| crystal | space group | case | functional | remark | result |
|---|---|---|---|---|---|
| tetragonal ZrSiO₄ | I4₁/amd | pair made of a hydrogen interstitial defect and a fluorine-for-oxygen substitution (Hᵢ–F(O)), in the q = 0 charge state | DFT (r2SCAN) | such values missed their lab check, which had only other elements | Zr 3d XPS binding energy shift from the pristine host (initial-state approximation, one atom 2.3 Å away from the defect center) 0.27 eV; Zr 3d XPS binding energy shift from the pristine host (initial-state approximation, one atom 2.5 Å away from the defect center) 0.14 eV; Zr 3d XPS binding energy shift from the pristine host (initial-state approximation, one atom 4.1 Å away from the defect center) -0.18 eV; Zr 3d XPS binding energy shift from the pristine host (initial-state approximation, one atom 4.5 Å away from the defect center) 0.15 eV |
| ordered Hf₀.₅Zr₀.₅O₂ | Pc | pair made of a hydrogen interstitial defect and a scandium-for-hafnium substitution (Hᵢ–Sc(Hf)), -2 charge state, polar o-phase, Hf and Zr ordered on alternate (001) planes | DFT (r2SCAN) | such values missed their lab check, which had only other elements | Zr 3d XPS binding energy shift from the pristine host (initial-state approximation, one atom 2.6 Å away from the defect center) -0.56 eV; Zr 3d XPS binding energy shift from the pristine host (initial-state approximation, one atom 5.2 Å away from the defect center) -0.45 eV |
| monoclinic ZrO₂ | - | pair made of a lanthanum-for-zirconium substitution and a hafnium-for-zirconium substitution (LaZr–HfZr), in the q = -1 charge state | DFT (r2SCAN) | such values missed their lab check, which had only other elements | Zr 3d XPS binding energy shift from the pristine host (initial-state approximation, one atom 3.1 Å away from the defect center) -0.26 eV; Zr 3d XPS binding energy shift from the pristine host (initial-state approximation, one atom 5.1 Å away from the defect center) -0.29 eV |